DFT results

Ca2Cu(PO4)2 (P-1) / r2SCAN shifted to the HSE06 gap / refractive index at long wavelengths 1.63 / electronic permittivity 2.65 / refractive index at 589 nm 1.64 / birefringence at long wavelengths 0.068 / birefringence at 589 nm 0.076 / Abbe number 58
rhombohedral Ni3Se2 / r²SCAN / interband ε2 (3 eV) 6.3 / interband ε2 (5 eV) 6.4
CsGd(SO4)2 (P-3) / r²SCAN / other spins edge below the valence band top 0.00 eV / other spins edge above the conduction band bottom 1.43 eV
La6Ge2AsSe3 (C2/m) / r2SCAN+rVV10 / band centre from the Fermi level (filled shells, Se 4p) -3.89 eV